DFT results

isolated Sn⁰–Sb⁰ atom pair, lowest electronic state found, classical scattering, repulsive part of the potential, vs. center-of-mass energy / scalar-relativistic ωB97M-V (remark: not checked against measurements) / momentum-transport cross section for collisions at 100 eV: 5.55 Å² / momentum-transport cross section for collisions at 300 eV: 3.64 Å² / momentum-transport cross section for collisions at 1000 eV: 2.08 Å² / momentum-transport cross section for collisions at 3000 eV: 1.12 Å²
an isolated pair of neutral Mg and Ag atoms, lowest electronic state found, classical scattering by the repulsive part of the potential, by centre-of-mass energy / scalar-relativistic MP2 (remark: not checked against measurements) / momentum-transport cross section for collisions at 100 eV: 3.63 Å² / momentum-transport cross section for collisions at 300 eV: 2.18 Å² / momentum-transport cross section for collisions at 1000 eV: 1.07 Å² / momentum-transport cross section for collisions at 3000 eV: 0.510 Å²
isolated He⁰–As⁰ atom pair, lowest electronic state found, classical scattering, repulsive part of the potential, vs. center-of-mass energy / scalar-relativistic CCSD(T) (remark: not checked against measurements) / momentum-transport cross section for collisions at 100 eV: 1.37 Å² / momentum-transport cross section for collisions at 300 eV: 0.660 Å² / momentum-transport cross section for collisions at 1000 eV: 0.246 Å² / momentum-transport cross section for collisions at 3000 eV: 0.0892 Å²
isolated N⁰–Si⁰ atom pair, lowest electronic state found, classical scattering, repulsive part of the potential, vs. center-of-mass energy / scalar-relativistic Hartree-Fock (remark: not checked against measurements) / momentum-transport cross section for collisions at 100 eV: 2.00 Å² / momentum-transport cross section for collisions at 300 eV: 0.990 Å² / momentum-transport cross section for collisions at 1000 eV: 0.412 Å²
an isolated pair of neutral K and Ge atoms, lowest electronic state found, classical scattering by the repulsive part of the potential, by centre-of-mass energy / scalar-relativistic MP2 (remark: not checked against measurements) / momentum-transport cross section for collisions at 100 eV: 3.83 Å² / momentum-transport cross section for collisions at 300 eV: 2.19 Å² / momentum-transport cross section for collisions at 1000 eV: 1.08 Å² / momentum-transport cross section for collisions at 3000 eV: 0.531 Å²
isolated Be⁰–Cu⁰ atom pair, lowest electronic state found, classical scattering, repulsive part of the potential, vs. center-of-mass energy / scalar-relativistic CCSD(T) (remark: not checked against measurements) / momentum-transport cross section for collisions at 100 eV: 1.69 Å² / momentum-transport cross section for collisions at 300 eV: 0.917 Å² / momentum-transport cross section for collisions at 1000 eV: 0.384 Å² / momentum-transport cross section for collisions at 3000 eV: 0.153 Å²
isolated S⁰–Pd⁰ atom pair, lowest electronic state found, classical scattering, repulsive part of the potential, vs. center-of-mass energy / scalar-relativistic ωB97M-V (remark: not checked against measurements) / momentum-transport cross section for collisions at 100 eV: 3.66 Å² / momentum-transport cross section for collisions at 300 eV: 2.33 Å² / momentum-transport cross section for collisions at 1000 eV: 1.23 Å² / momentum-transport cross section for collisions at 3000 eV: 0.596 Å²
isolated Xe⁰–La⁰ atom pair, lowest electronic state found, classical scattering, repulsive part of the potential, vs. center-of-mass energy / scalar-relativistic CCSD(T) (remark: not checked against measurements; less sure, as one determinant describes the pair poorly) / momentum-transport cross section for collisions at 100 eV: 7.01 Å² / momentum-transport cross section for collisions at 300 eV: 4.18 Å² / momentum-transport cross section for collisions at 1000 eV: 2.21 Å² / momentum-transport cross section for collisions at 3000 eV: 1.16 Å²
isolated I⁰–Tl⁰ atom pair, lowest electronic state found, classical scattering, repulsive part of the potential, vs. center-of-mass energy / scalar-relativistic CCSD(T) (remark: not checked against measurements) / momentum-transport cross section for collisions at 100 eV: 6.13 Å² / momentum-transport cross section for collisions at 300 eV: 4.03 Å² / momentum-transport cross section for collisions at 1000 eV: 2.36 Å² / momentum-transport cross section for collisions at 3000 eV: 1.31 Å²
isolated Lu⁰–Pt⁰ atom pair, lowest electronic state found, classical scattering, repulsive part of the potential, vs. center-of-mass energy / scalar-relativistic r2SCAN (remark: not checked against measurements) / momentum-transport cross section for collisions at 100 eV: 5.11 Å² / momentum-transport cross section for collisions at 300 eV: 3.50 Å² / momentum-transport cross section for collisions at 1000 eV: 2.14 Å² / momentum-transport cross section for collisions at 3000 eV: 1.27 Å²
isolated Mo⁰–Sb⁰ atom pair, lowest electronic state found, classical scattering, repulsive part of the potential, vs. center-of-mass energy / scalar-relativistic CCSD(T) (remark: not checked against measurements; less sure, as one determinant describes the pair poorly) / momentum-transport cross section for collisions at 100 eV: 5.48 Å² / momentum-transport cross section for collisions at 300 eV: 3.43 Å² / momentum-transport cross section for collisions at 1000 eV: 1.89 Å² / momentum-transport cross section for collisions at 3000 eV: 1.03 Å²
an isolated pair of neutral Cu and Lu atoms, lowest electronic state found, classical scattering by the repulsive part of the potential, by centre-of-mass energy / scalar-relativistic r2SCAN (remark: not checked against measurements) / momentum-transport cross section for collisions at 100 eV: 4.06 Å² / momentum-transport cross section for collisions at 300 eV: 2.65 Å² / momentum-transport cross section for collisions at 1000 eV: 1.55 Å² / momentum-transport cross section for collisions at 3000 eV: 0.874 Å²
an isolated pair of neutral Ar and Cd atoms, lowest electronic state found, classical scattering by the repulsive part of the potential, by centre-of-mass energy / scalar-relativistic r2SCAN (remark: not checked against measurements; the basis may hold a barely bound electron too tightly) / momentum-transport cross section for collisions at 3000 eV: 0.657 Å²
isolated Li⁰–Tc⁰ atom pair, lowest electronic state found, classical scattering, repulsive part of the potential, vs. center-of-mass energy / scalar-relativistic PBE0 (remark: not checked against measurements) / momentum-transport cross section for collisions at 100 eV: 1.92 Å² / momentum-transport cross section for collisions at 300 eV: 1.01 Å² / momentum-transport cross section for collisions at 1000 eV: 0.443 Å² / momentum-transport cross section for collisions at 3000 eV: 0.170 Å²
isolated Cu⁰–W⁰ atom pair, lowest electronic state found, classical scattering, repulsive part of the potential, vs. center-of-mass energy / scalar-relativistic MP2 (remark: not checked against measurements; less sure, as one determinant describes the pair poorly) / momentum-transport cross section for collisions at 100 eV: 4.12 Å² / momentum-transport cross section for collisions at 300 eV: 2.70 Å²
isolated He⁰–Kr⁰ atom pair, lowest electronic state found, classical scattering, repulsive part of the potential, vs. center-of-mass energy / scalar-relativistic r2SCAN (remark: this method missed its lab check on noble gases' repulsion below 80 eV) / momentum-transport cross section for collisions at 100 eV: 1.64 Å² / momentum-transport cross section for collisions at 300 eV: 0.764 Å² / momentum-transport cross section for collisions at 1000 eV: 0.277 Å² / momentum-transport cross section for collisions at 3000 eV: 0.0969 Å²
isolated P⁰–Ir⁰ atom pair, lowest electronic state found, classical scattering, repulsive part of the potential, vs. center-of-mass energy / scalar-relativistic MP2 (remark: not checked against measurements) / momentum-transport cross section for collisions at 100 eV: 3.91 Å² / momentum-transport cross section for collisions at 300 eV: 2.51 Å² / momentum-transport cross section for collisions at 1000 eV: 1.34 Å²
isolated B⁰–Hf⁰ atom pair, lowest electronic state found, classical scattering, repulsive part of the potential, vs. center-of-mass energy / scalar-relativistic ωB97M-V (remark: not checked against measurements) / momentum-transport cross section for collisions at 100 eV: 2.48 Å² / momentum-transport cross section for collisions at 300 eV: 1.45 Å² / momentum-transport cross section for collisions at 1000 eV: 0.698 Å² / momentum-transport cross section for collisions at 3000 eV: 0.318 Å²
an isolated pair of neutral I and Bi atoms, lowest electronic state found, classical scattering by the repulsive part of the potential, by centre-of-mass energy / scalar-relativistic Hartree-Fock (remark: not checked against measurements) / momentum-transport cross section for collisions at 100 eV: 6.53 Å² / momentum-transport cross section for collisions at 300 eV: 4.18 Å² / momentum-transport cross section for collisions at 1000 eV: 2.42 Å² / momentum-transport cross section for collisions at 3000 eV: 1.34 Å²
an isolated pair of neutral Li and Ba atoms, lowest electronic state found, classical scattering by the repulsive part of the potential, by centre-of-mass energy / scalar-relativistic CCSD(T) (remark: not checked against measurements) / momentum-transport cross section for collisions at 100 eV: 2.55 Å²
an isolated pair of neutral Sn and I atoms, lowest electronic state found, classical scattering by the repulsive part of the potential, by centre-of-mass energy / scalar-relativistic PBE0 (remark: not checked against measurements) / momentum-transport cross section for collisions at 100 eV: 5.82 Å² / momentum-transport cross section for collisions at 300 eV: 3.72 Å² / momentum-transport cross section for collisions at 1000 eV: 2.12 Å² / momentum-transport cross section for collisions at 3000 eV: 1.13 Å²
an isolated pair of neutral Ag atoms, lowest electronic state found, classical scattering by the repulsive part of the potential, by centre-of-mass energy / scalar-relativistic CCSD(T) (remark: not checked against measurements) / momentum-transport cross section for collisions at 100 eV: 5.27 Å²
an isolated pair of neutral K and I atoms, lowest electronic state found, classical scattering by the repulsive part of the potential, by centre-of-mass energy / scalar-relativistic PBE0 (remark: not checked against measurements) / momentum-transport cross section for collisions at 100 eV: 5.10 Å² / momentum-transport cross section for collisions at 300 eV: 2.96 Å² / momentum-transport cross section for collisions at 1000 eV: 1.46 Å² / momentum-transport cross section for collisions at 3000 eV: 0.712 Å²
isolated Li⁰–F⁰ atom pair, lowest electronic state found, classical scattering, repulsive part of the potential, vs. center-of-mass energy / scalar-relativistic MP2 (remark: not checked against measurements) / momentum-transport cross section for collisions at 100 eV: 0.966 Å² / momentum-transport cross section for collisions at 300 eV: 0.392 Å²